HSE06 on r2SCAN geometries gives an O atom (bonded to 1 In, 1 Ga and 1 Zn; 2.54 Å from the defect) at an O vacancy holding two H (charge 0; as two H on metals; the missing O was bonded to 2 In, 1 Ga and 1 Zn; nearest metals Zn at 1.7 Å, Ga at 2.0 Å, In at 2.8 Å, In at 2.8 Å and In at 3.2 Å) in a-InGaZnO (In:Ga:Zn = 3:2:1) (remark: such values missed their lab check; a learned potential made the glass; includes a lasting rearrangement of the glass) a quadrupole coupling C_Q of ¹⁷O of 3.65 MHz. DFT-r2SCAN predicts that an O atom (bonded to 1 In and 2 Ga; 3.67 Å from the defect) at interstitial H (charge +1; as a hydroxyl; nearest metals In at 2.5 Å, In at 2.6 Å, In at 2.8 Å, Ga at 2.9 Å and In at 3.0 Å) in amorphous ternary oxide containing indium and gallium in a mole ratio of 2 to 1 (remark: such values missed their lab check; a learned potential made the glass; includes a lasting rearrangement of the glass) has a quadrupole coupling C_Q of ¹⁷O of 5.75 MHz and a field-gradient asymmetry η of 0.45. LAK on r2SCAN geometries predicts that an O atom (bonded to 3 In and 1 Ga; 3.33 Å from the defect) at interstitial H (charge -1; as a hydroxyl; nearest metals Zn at 2.5 Å, Zn at 2.6 Å, Ga at 2.6 Å, Zn at 2.7 Å and Zn at 3.0 Å) in amorphous In-Ga-Zn oxide (In:Ga:Zn = 5:1:6) (remark: such values missed their lab check; a learned potential made the glass; it may ionize in a larger cell; metals trap two of the electrons, and in HSE06 such forms are almost never as stable as charge +1; includes a lasting rearrangement of the glass; the sign means little, as η is near 1) has a quadrupole coupling C_Q of ¹⁷O of 2.92 MHz. LAK on r2SCAN geometries gives an O atom (bonded to 1 In and 3 Zn; 3.12 Å from the defect) at an O vacancy holding two H (charge 0; as two H on metals; the missing O was bonded to 2 In and 2 Zn; nearest metals Zn at 1.9 Å, In at 2.4 Å, Zn at 2.6 Å, In at 2.8 Å and Zn at 3.0 Å) in amorphous ternary oxide containing indium and zinc in a mole ratio of 1 to 2 (remark: such values missed their lab check; a learned potential made the glass) a quadrupole coupling C_Q of ¹⁷O of -2.97 MHz. LAK on r2SCAN geometries gives an O atom (bonded to 2 In and 2 Zn; 3.90 Å from the defect) at an O vacancy (charge 0; the missing O was bonded to 3 In and 1 Zn; nearest metals In at 1.8 Å, In at 2.0 Å, Zn at 2.5 Å, In at 2.7 Å and In at 3.5 Å) in amorphous ternary oxide containing indium and zinc in a mole ratio of 1 to 3 (remark: such values missed their lab check; a learned potential made the glass; it may ionize in a larger cell; the sign means little, as η is near 1) a quadrupole coupling C_Q of ¹⁷O of -2.58 MHz. HSE06 on r2SCAN geometries predicts that an O atom (bonded to 1 Ga and 3 Zn; 2.44 Å from the defect) at an O vacancy holding one H (charge +1; as H on metal; the missing O was bonded to 2 Ga and 1 Zn; nearest metals Ga at 1.7 Å, Zn at 2.0 Å, Ga at 2.5 Å, Zn at 2.9 Å and Ga at 3.1 Å) in amorphous ternary oxide containing gallium and zinc in a mole ratio of 2 to 1 (remark: such values missed their lab check; a learned potential made the glass; includes a lasting rearrangement of the glass) has a quadrupole coupling C_Q of ¹⁷O of 3.54 MHz. r2SCAN with semicore states predicts that an O atom (bonded to 2 Ga and 1 Zn at 1.84 to 2.08 Å) in amorphous In-Ga-Zn oxide (In:Ga:Zn = 1:4:1) (defect-free, quenched sample 4) (remark: such values missed their lab check; a learned potential made the glass) has a quadrupole coupling C_Q of ¹⁷O of 5.17 MHz. HSE06 on r2SCAN geometries predicts that an O atom (neighbours Ga at 1.85 Å (which has 5 O), Ga at 1.90 Å (3 O), Zn at 1.97 Å (5 O); 3.24 Å from the defect) at an O vacancy (charge 0; the missing O was bonded to 3 Ga; nearest metals Ga at 1.5 Å, Ga at 1.7 Å, Ga at 2.9 Å, Ga at 3.0 Å and Zn at 3.5 Å) in amorphous Ga-Zn oxide (Ga:Zn = 5:1) (remark: such values missed their lab check; a learned potential made the glass) has a quadrupole coupling C_Q of ¹⁷O of 5.91 MHz and a field-gradient asymmetry η of 0.39. DFT-r2SCAN gives an O atom (bonded to 2 Ga and 2 Zn; 3.40 Å from the defect) at an O vacancy holding two H (charge +2; as one H on metal and a hydroxyl; the missing O was bonded to 2 Ga and 2 Zn; nearest metals Zn at 1.5 Å, Ga at 1.9 Å, Zn at 2.2 Å, Ga at 2.3 Å and Ga at 3.3 Å) in a-InGaZnO (In:Ga:Zn = 1:3:2) (remark: such values missed their lab check; a learned potential made the glass) a quadrupole coupling C_Q of ¹⁷O of 2.25 MHz and a field-gradient asymmetry η of 0.72. LAK on r2SCAN geometries gives an O atom (bonded to 3 In and 1 Zn at 1.96 to 2.39 Å) in a-InGaZnO (In:Ga:Zn = 1:2:1) (quenched sample no. 8, free of defects) (remark: such values missed their lab check; a learned potential made the glass; the sign means little, as η is near 1) a quadrupole coupling C_Q of ¹⁷O of -2.07 MHz. LAK on r2SCAN geometries gives an O atom (bonded to 2 In and 2 Zn; 3.74 Å from the defect) at interstitial H (charge -1; as a hydroxyl; nearest metals Zn at 2.3 Å, Zn at 2.4 Å, Zn at 2.7 Å, In at 2.7 Å and In at 3.0 Å) in amorphous In-Zn oxide (In:Zn = 2:1) (remark: such values missed their lab check; a learned potential made the glass; it may ionize in a larger cell; metals trap two of the electrons, and in HSE06 such forms are almost never as stable as charge +1) a quadrupole coupling C_Q of ¹⁷O of -1.52 MHz. LAK on r2SCAN geometries predicts that an O atom (bonded to 1 In, 1 Ga and 1 Zn; 2.92 Å from the defect) at an O vacancy holding one H (charge -1; as H on metal; the missing O was bonded to 1 In, 1 Ga and 2 Zn; nearest metals Zn at 1.8 Å, Zn at 1.9 Å, Ga at 2.1 Å, In at 2.4 Å and In at 3.4 Å) in a-InGaZnO (In:Ga:Zn = 2:3:1) (remark: such values missed their lab check; a learned potential made the glass; metals trap two of the electrons, and in HSE06 such forms are almost never as stable as charge +1) has a quadrupole coupling C_Q of ¹⁷O of 4.05 MHz.